Computed values

| Formula | Symmetry | Theory | Result |
|---|---|---|---|
| InHf2Te4 | P2/m | r²SCAN+rVV10 | imaginary part of the interband dielectric function at 3 eV 7.5; imaginary part of the interband dielectric function at 5 eV 12 |
| CoAgZn6 | P4/mmm | DFT (r2SCAN) | imaginary part of the interband dielectric function at 3 eV 14; imaginary part of the interband dielectric function at 5 eV 4.7 |
| orthorhombic MoNi2Rh | Pmm2 | DFT (r2SCAN) | imaginary part of the interband dielectric function at 3 eV 29; imaginary part of the interband dielectric function at 5 eV 8.1 |
| orthorhombic Ba2Pt3Ga5 | Ibam | DFT (r2SCAN) | imaginary part of the interband dielectric function at 0.5 eV 93; imaginary part of the interband dielectric function at 0.75 eV 48; imaginary part of the interband dielectric function at 1 eV 35; imaginary part of the interband dielectric function at 1.25 eV 27; imaginary part of the interband dielectric function at 1.5 eV 24; imaginary part of the interband dielectric function at 2 eV 14 |
| tetragonal HfGeTe | P4/nmm | DFT (r2SCAN) | imaginary part of the interband dielectric function at 0.5 eV 23; imaginary part of the interband dielectric function at 0.75 eV 8.6; imaginary part of the interband dielectric function at 1 eV 4.7; imaginary part of the interband dielectric function at 1.25 eV 4.9; imaginary part of the interband dielectric function at 1.5 eV 6.3; imaginary part of the interband dielectric function at 2 eV 6.9 |
| rhombohedral CaCuF6 | R-3m | DFT (r2SCAN) | imaginary part of the interband dielectric function at 3 eV 3.4; imaginary part of the interband dielectric function at 5 eV 1.3 |
| tetragonal PrZn11 | I41/amd | DFT (r2SCAN) | imaginary part of the interband dielectric function at 3 eV 20; imaginary part of the interband dielectric function at 5 eV 4.8 |
| tetragonal ScPd3In2 | P4/mmm | DFT (r2SCAN) | imaginary part of the interband dielectric function at 3 eV 10; imaginary part of the interband dielectric function at 5 eV 9.1 |